Am2CsCuSe4 in Cmcm
functional: r2SCAN+rVV10
saturation magnetisation μ_0M_s: 0.62 T
spin polarization at the Fermi level: 100 %

CLa4Zn in C2/c
functional: DFT-r2SCAN
saturation magnetisation μ_0M_s: 0.005 T
spin polarization at the Fermi level: -9 %

PaPuS3 in Pnma
functional: DFT-r2SCAN
saturation magnetisation μ_0M_s: 0.72 T
spin polarization at the Fermi level: 81 %

Bi2NaRb2Zn in Ibam
functional: r2SCAN+rVV10
saturation magnetisation μ_0M_s: 0.038 T
spin polarization at the Fermi level: -26 %